We ran DFT (r2SCAN) on niobium nitride (Fm-3m) (compression ∥ [110], all other σij = 0) (remark: not checked against measurements; in r2SCAN the structure is unstable, or nearly so, even before it's strained; earlier instabilities weren't tested) and found that its first-peak true compressive stress of the perfect crystal is 15.1 GPa, its compressive engineering strain at peak stress is 6 % and its ideal strength to Young's modulus ratio is 0.068.
When boron arsenide (F-43m) (compression ∥ [110], all other σij = 0) is calculated with DFT (r2SCAN) (remark: not checked against measurements), the first-peak true compressive stress of the perfect crystal is 81.0 GPa, the compressive engineering strain at peak stress is 18 % and the ideal strength to Young's modulus ratio is 0.255.